First-principles data

Crystal	Space group	System	Method	Remark	Sharvin conductance per unit width with E_F shifted by -0.2 eV [G₀/nm]	Sharvin conductance per unit width with E_F shifted by -0.1 eV [G₀/nm]	Sharvin conductance per unit width with E_F shifted by +0.1 eV [G₀/nm]	Sharvin conductance per unit width with E_F shifted by +0.2 eV [G₀/nm]
CoSi2	Fm-3m, #225	freestanding 0.75-nm-thick (110)-oriented thin film, slab of 4 atomic layers, ordered F adlayer (5 atoms/nm²) on the top surface, 300 K, transport along [001]	RPBE on rescaled r²SCAN geometries	not checked against measurements	3.66	3.43	3.39	3.14